Simulation summary

arsenopyrite-type RuSbS was studied in evGW0, where its calculated E_g equals 1.4 eV.
Within r2SCANh, Ag8Zn16B8O31Te in No. 8 is found to have a calculated E_g of 1.2 eV.
BaMg4Ge3 in No. 123 was studied in r2SCAN, where its calculated E_g equals 0.0 eV.
CaAs2O6 in P-31m was studied in HSE06, where its calculated E_g equals 5.7 eV.
SrAg2GeSe4 in No. 23 was studied in HSE06, where its calculated E_g equals 0.8 eV.
Within HSE06, Be7CdSi8As4P12 in P1 is found to have a calculated E_g of 1.5 eV.
Sr3WN4 in No. 31 was studied in an optimally tuned hybrid with spin-orbit coupling, where its calculated E_g equals 3.4 eV.
Within HSE06, Y3AgN in Cmcm is found to have a calculated E_g of 0.0 eV.
Within HSE06, LiGeAsTe in No. 29 is found to have a calculated E_g of 1.6 eV.
Within DD-r2SCANH with spin-orbit coupling, LuAlO3 perovskite is found to have a calculated E_g of 9.2 eV.
TbY2Pd in No. 62 was studied in r2SCAN (remark: 4f levels left out), where its calculated E_g equals 0.0 eV.
Gd3NCl6 in No. 2 was studied in r2SCAN, where its calculated E_g equals 3.4 eV.
Within HSE06, BaV2N4 in No. 162 is found to have a calculated E_g of 2.2 eV.
In12RuV3O28 in No. 8 was studied in r2SCAN, where its calculated E_g equals 1.2 eV.
Within HSE06, RbPrCdTe3 in No. 63 (remark: 4f levels left out) is found to have a calculated E_g of 2.1 eV.
Within HSE06, Cs2Mg3SnP4 in No. 72 is found to have a calculated E_g of 2.2 eV.